crystal & symmetry & system & method & remark & highest optical phonon frequency at Γ [cm⁻¹] \\
\hline
Li4HF3 & Pm-3m & +2.25% shear strain between [110] and [001] & r2SCAN & without LO-TO splitting & 990 \\